amorphous In-Ga oxide (In:Ga = 1:1), O atom (bonded to 1 In and 3 Ga; 3.97 Å from the defect) at an O vacancy holding two H (charge +2; as one H on metal and a hydroxyl; the missing O was bonded to 2 In and 1 Ga; nearest metals Ga at 1.8 Å, In at 2.3 Å, In at 2.9 Å, In at 3.7 Å and Ga at 3.7 Å) by LAK on r2SCAN geometries (remark: such values missed their lab check; a learned potential made the glass) → quadrupole coupling C_Q of ¹⁷O 1.79 MHz
amorphous Ga-Zn oxide (Ga:Zn = 1:5), O atom (bonded to 4 Zn at 1.96 to 2.09 Å), defect-free, quenched sample 7 by HSE06 on r2SCAN geometries (remark: such values missed their lab check; a learned potential made the glass) → quadrupole coupling C_Q of ¹⁷O -1.70 MHz
Si dangling bond back-bonded to two Si and one O near the HfO$_{2}$/Si(001) interface, 0.6 Å into the Si from interface 2, the lower (001) face of Si against HfO2, total charge 0, reaction: among the atoms of Si• + HF, a step that breaks Hf-F and O-Hf and forms Si-F by RPBE (remark: one path at one site in one model; a more direct path may be much lower; not checked against measurements) → energy of the transition state relative to the neutral dangling bond alone and HF in the gas 0.45 eV
clean (110) surface of tungsten, one impact of a neutral 50 eV Ar atom, incident along the normal, on a line that passes 1.57 Å from W at the top and 1.69 Å from W at the top, slab at 0 K, depths below the host's highest atom, negative above it by r2SCAN molecular dynamics (remark: one trajectory, not a mean) → depth of the projectile (at 108.4 fs) -4.05 Å